First-principles data

When a nanosheet of InBiSe3 is calculated with PBE (remark: doubtful: the gap is so narrow that the bands may be crossed or inverted), the computed band gap is 0.12 eV.